BaO6SbSrV (No. 216)
functional: PBEsol
remark: doubtful: the cell and its end members may not have kept one structure
energy of mixing from Ba2SbVO6 and Sr2SbVO6 in the Fm-3m structure: 6.382 meV/atom